The complex formed by a Ga-on-Al substitution and a N self-interstitial in 2H-aluminium nitride (charge +2, spin 1/2, about C1 symmetry, nucleus: Al with 4 N at 1.83 to 2.00 Å, 2.48 Å from the atom with the most spin) was studied in PBEsol on HSE06 geometries, where its quadrupole coupling eQVzz/h of ²⁷Al equals 20.4 MHz and its net spin on the atom (in its Voronoi cell) equals 0.023 electrons.
Within HSE06, the complex formed by a C-on-Al substitution and a F-on-O substitution in sapphire (aluminum(III) oxide) (charge +3, spin 1/2, about C1 symmetry, nucleus: Al with 6 O at 1.83 to 2.00 Å, 1.88 Å from the atom with the most spin) (remark: the sign means little, as η is near 1) is found to have a quadrupole coupling eQVzz/h of ²⁷Al of 2.35 MHz and a field-gradient asymmetry η of 0.98.